compound & space group & system & method & VBM depth below vacuum [eV] & lab value \\
\hline
alpha-cristobalite SiO2 & P41212 & (001) surface, 7.0 Å film & PBE+D3 & 7.80 & SiO2 (amorphous): ionisation energy 9.4 eV \\
Sr$_{2}$ZrTiO$_{6}$ & I4/m & (100) surface, 5.6 Å thick layer & DFT (PBEsol) & 5.44 & - \\
CuPt-ordered Ga$_{2}$PAs & - & (11$\bar{2}$0) surface, 7.8 Å thick layer & PBEsol+D3 & 5.15 & - \\
Pb$_{4}$SnTe$_{5}$ & R$\bar{3}$m & (11$\bar{2}$0) surface, 9.1 Å thick layer & DFT (PBEsol) & 4.66 & - \\